Simulation summary

compound	symmetry	method	dip position in the reflection spectrum [nm]	reflectivity at the dip wavelength [%]
MnIrSi	P-62m	r2SCAN meta-GGA	480	42
Bi4Sc2Ca3	C2/m	r²SCAN+rVV10	420	40
Zn6CaGe2	P4/mmm	r2SCAN meta-GGA	560	59
CaAgSi2	Cmcm	r2SCAN meta-GGA	490	40
RhZnGa2	Cmcm	r2SCAN meta-GGA	510	44
Ir3YB2	P6/mmm	r2SCAN meta-GGA	690	51
Al2Zn3Ag4	P-1	r2SCAN meta-GGA	560	66
ZnHf4C2N	R-3m	r2SCAN meta-GGA	510	43
FeMoV2	P4/mmm	r2SCAN meta-GGA	740	56
gamma-CuTi	-	r2SCAN meta-GGA	420	45
Zn4AgCa5	P4/mmm	r2SCAN meta-GGA	600	47
Y4GaPTe2	P2/m	r²SCAN+rVV10	600	30
Zn2PdZr	Cmcm	r2SCAN meta-GGA	650	53
BaAg2BiSb	P4/nmm	r²SCAN+rVV10	720	32
NiIr3Sb8	P2/m	r2SCAN meta-GGA	670	44
Bi3Pt3Sr	P6_3/m	r²SCAN+rVV10	440	40